A sheet of In₄TeSeS₂ was studied in LDA (remark: doubtful), where its electron affinity (EA) equals 4.36 eV.

InGaAlP3 (space group P63mc) was studied in PET-OMat-S (machine-learned potential), where its Voigt–Reuss–Hill shear modulus equals 39.82 GPa, its VRH Young's modulus equals 100.5 GPa, its C11 equals 125.2 GPa, its C12 equals 46.96 GPa, its C13 equals 34.34 GPa and its C33 equals 150.7 GPa.